With transition-state theory on optB88-vdW//r2SCAN+rVV10 (no better than guessing on published processes), we obtain for the initial uptake of MoOCl4 after the inhibitor ethanol (100 Pa; a layer with a one-molecule gap in each cell wherever it stays) on bare TiN(100) versus amorphous SiO2 with 4.1 OH per nm² (10 Pa precursor partial pressure) (remark: r2SCAN+rVV10 missed its lab check on sticking probabilities; first steps on ideal surfaces, not a film's selectivity; one patch of a glass that a learned potential made; the slab has a lower form; this approach missed its lab check on selectivity; uptake on TiN(100) is rough) a log₁₀ of the uptake selectivity ratio, TiN(100) over SiO2, at 250 °C of 1.1.